First-principles data

| Crystal | Space group | System | Functional | Result |
|---|---|---|---|---|
| zirconium dodecaboride (ZrB12) | #225 | - | linear response in PBEsol | λ 0.56 |
| Ca3SnTe4 | #221 | - | DFT-r2SCAN | net magnetization 0.00 μB per atom |
| PbGeTeSe | #160 | - | HSE06 with spin-orbit coupling | HSE06 single-axis weight of the spin polarisation at the bottom of the conduction band 73 %; spin splitting at the bottom of the conduction band with the HSE06 hybrid functional 99 meV; HSE06+SOC band gap 0.59 eV; proportion of spin along one axis at the top of the valence band (HSE06 functional) 50 %; VB-edge spin splitting Δv from HSE06 330 meV; HSE06 linear spin-splitting constant α_VBM 2.57 eV Å |
| KSnAsTe | P4/mbm | - | r2SCAN+rVV10 | cell volume per atom 31.3 Å3/atom |
| Cu2Ge2Te3 | #166 | - | DFT-r2SCAN | mass density 6.65 g/cm³; energy relative to competing phases 138 meV per atom; energy of cohesion 3.17 eV/atom |
| β-Li2TiO3 | C2/c | - | r2SCAN+U, harmonic | softest zone-centre optic mode frequency (r²SCAN+U, negative when imaginary) 91 cm⁻¹; r2SCAN+U wavenumber of the highest optical mode at Γ excluding the non-analytical term 737 cm⁻¹; lowest phonon frequency at cell-doubling wave vectors (r2SCAN+U, negative if imaginary) 64 cm⁻¹; imaginary soft-mode frequency from r2SCAN with a Hubbard U correction (most negative value, 0 if none) 0 cm⁻¹; maximum phonon frequency (r2SCAN+U) 775 cm⁻¹; r²SCAN+U mean phonon frequency ⟨ω⟩ 387 cm⁻¹ |
| TiSn5O12 | #113 | (110) facet | DFT-r2SCAN | ionisation energy 7.81 eV |
| CaPt2Be2 | I4/mmm | - | DFT (LDA) | calculated bandgap 0.00 eV |
| CaDy2Ta2WN6 | #63 | temperature: 300, mass of: Ca, mass: 173.0 | Boltzmann equation in r2SCAN, with Ca's mass set to 173 | κl,avg (300 K, BTE, r2SCAN, mass of one element modified) 33.76 W/(m K); lattice thermal conductivity along the most conductive direction at 300 K (BTE, r2SCAN, atomic mass of one element changed) 38.93 W/(m K); lowest directional κL at 300 K (r2SCAN, phonon BTE, mass of one element altered) 25.34 W/(m K); r2SCAN-BTE phonon thermal conductivity anisotropy factor (highest/lowest direction) at 300 K after changing the atomic mass of one element 1.54; mean phonon thermal conductivity of the isotopically pure crystal at 300 K from the Boltzmann transport equation in r2SCAN, with the mass of one element altered 38.47 W/(m K); mean phonon Γ/ω at 300 K (r2SCAN BTE, atomic mass of one species altered) 0.43 % |
| LaZn10Al | #141 | - | linear response in r2SCAN | λ 0.42 |
| Lu2PSe | #141 | - | r2SCAN+rVV10 | bulk modulus B0 96 GPa |
| Y2ZnAlSiAsO2 | #160 | - | HSE06 with spin-orbit coupling where it matters, over all directions | electron effective mass m* 0.31 m_0 |
| Li3InP2 | #137 | (101) facet | DFT-r2SCAN | E_surf 0.65 J/m2 |
| LiMg2Sc2AsS4 | C2/m | (31-2) surface | r2SCAN+rVV10 | ionisation energy 4.81 eV |
| In6Sn5 | #139 | - | DFT-r2SCAN | modulus of elasticity in shear 6 GPa; Young's modulus 17 GPa |
| Mg7Co4CuH24 | #160 | - | DFT-r2SCAN | largest atomic magnetic moment 0.85 Bohr magnetons; spontaneous magnetization 0.00 T; absolute DOS spin polarization at EF 0.00 % |
| Sr6Ni5O15 | #155 | temperature: 300 | Boltzmann equation in the hybrid HSE06 | average phonon broadening relative to mode frequency at 300 K from the BTE with the HSE06 hybrid functional 4.02 %; wave-like tunneling fraction of κL at 300 K from the Boltzmann transport equation with HSE06 28.78 % |
| Al2SbAs | #115 | - | r2SCAN+rVV10 with the gap of HSE06, with independent particles | n_max at 1550 nm 3.10 |
| WMo2O6 | #136 | - | r2SCAN+U | mass density 7.33 g/cm³; energy relative to competing phases -13 meV per atom |
| AlGeO3 | #14 | - | G0W0 from r2SCAN, with spin-orbit coupling where it matters, at 300 K | DOS mass of holes mdh from G0W0 quasiparticle bands 6.79 m_0 |
| Ba2Sr2AlAsO8 | Pc | temperature: 300 | Boltzmann equation in PET-MAD, on a structure that the potential relaxed and DFT didn't | mean LTC at 300 K (phonon Boltzmann equation, machine-learned force field) 0.86 W/(m K); κL along the highest-κL direction (BTE, MLIP, 300 K) 0.92 W/(m K); min. principal κL (300 K, BTE, MLIP) 0.76 W/(m K); MLIP-based Boltzmann-transport lattice thermal conductivity anisotropy (highest/lowest direction) at 300 K 1.22; direction-averaged LTC in the isotopically pure limit at 300 K (MLP-based phonon BTE) 0.86 W/(m K); average phonon broadening relative to mode frequency at 300 K from the BTE with a machine-learning force field 5.25 % |
| Cu2Ta4O11 | #20 | - | r2SCAN+U | lattice thermal conductivity along the a axis at 300 K from the Boltzmann transport equation with r2SCAN+U 1.25 W/(m K); lattice contribution to the thermal conductivity along b at 300 K (Peierls–Boltzmann equation, r2SCAN with a Hubbard U correction) 1.35 W/(m K); r²SCAN+U Boltzmann transport lattice thermal conductivity κ_lat along [001] at 300 K 2.01 W/(m K); maximum directional κL at 300 K from the r2SCAN+U phonon Boltzmann transport equation 2.01 W/(m K); Λ50 (r2SCAN+U phonon BTE, 300 K) 4.8 nm; κl,avg (300 K, isotopically pure, BTE, r²SCAN+U) 1.54 W/(m K) |
| CsGeBi | C2221 | - | r2SCANh | calculated minimum direct band gap 2.26 eV; mass density 5.65 g/cm³; energy relative to competing phases 47 meV per atom |
| LiGe | #63 | - | DFT-r2SCAN | energy relative to competing phases 42 meV per atom; N(EF) 0.22 per eV per atom |